We ran BEEF-vdW on cubic Pt₇Ag (Fm3̄m) and found that its mean atomic volume is 16.1 Å^3/atom.
We ran PET-OMat-S (machine-learned potential) on tetragonal TiCoAgAl (I4̄m2) and found that its mean atomic volume is 14.7 Å^3/atom.